First-principles data

According to r²SCAN+rVV10, the clean ZrN(100) surface after uptake of 9.5 S atoms/nm² (lateral cell area of 0.84 nm²) (remark: a rebuilt layer, which a real surface needn't reach; from a provisional projection; the slab may be too thin) has an initial mean ICOHP of intact Zr–N backbonds, surface Zr later bonded to 2 added S of -3.58 eV and an avg. ICOHP (Zr–N back bonds, intact), after modification, surface Zr bound to 2 added S of -3.69 eV. According to r²SCAN+rVV10, (10-10)-oriented β-Si3N4 with HBr adsorbed on its bare surface to an areal density of 0.8 nm⁻² (lateral cell area of 1.32 nm²) (remark: a rebuilt layer, which a real surface needn't reach; from a provisional projection) has an initial mean ICOHP of intact Si–N backbonds, surface Si later bonded to 1 added Br of -9.75 eV and an avg. ICOHP (Si–N back bonds, intact), after modification, surface Si bound to 1 added Br of -8.06 eV.